DFT results

Compound  Symmetry  Functional  Density of electronic states g(E) within roughly 0.2 eV on either side of the Fermi level [states/eV per atom]
GaMgHf4N2  No. 187  WC  0.408